an m-Hf₀.₅Zr₀.₅O₂ (010) slab in vacuum (P21/c, 6 cation layers) (Hf/Zr alternating plane by plane, after adsorption of 2 H₂O per side per 27 Å² cell) was studied in one-shot HSE06 on r2SCAN+rVV10 orbitals and geometries (remark: not checked against measurements; sensitive to the arrangement of H), where its IE shift vs. bare film (from bulk E_v, avg. of both faces) equals -2.15 eV.